Simulation summary

crystal of germanium grown at 800 °C with gallium impurities at a density of 10^20.6 cm⁻³
functional: VASP (PBEsol)
log10 p (cm^-3): 20.60
solid solubility as log10(atoms/cm³): 20.90

lithium-doped ZnTe with a dopant concentration of 10^18.5 cm⁻³, annealed at 500 °C after growth at 1000 °C, an anion share of 1 and a hydrogen partial pressure of 10^−1 bar
functional: our DFT code (r2SCAN)
log10 p (cm^-3): 19.49
solid solubility as log10(atoms/cm³): 20.75
thermodynamic supersaturation: -0.802 eV

SnSe, doped with 10^20.3 cm⁻³ K, grown at 600 °C with anion share 1
functional: our DFT code (r2SCAN)
log10 p (cm^-3): 20.39
acceptor level above the valence band maximum: 0.00177 eV
log₁₀ of the charge carried by compensating defects in e per cm³: 16.37
solid solubility as log10(atoms/cm³): 19.03
thermodynamic supersaturation: 0.268 eV

4H-SiC with aluminum doping of 10^18 cm⁻³ for a growth temperature of 1850 °C and an anion share of 1
functional: VASP (PBEsol)
log10 p (cm^-3): 17.45
log₁₀ of the charge carried by compensating defects in e per cm³: 13.53
solid solubility as log10(atoms/cm³): 20.38
thermodynamic supersaturation: -1.48 eV